We ran PBE on In₂GaAlN₄ [P-42m] and found that its density is 5.898 g/cm3, its mean distance to the closest neighbouring atom is 1.998 Å, its lattice parameter a is 4.735 Å, its lattice parameter c is 4.801 Å and its average distance from the N site to its 4 nearest neighbors is 2.065 Å.
We ran HSE06 on WVS₄ [P-6m2] and found that its net magnetization is 0.17 μ_B/atom.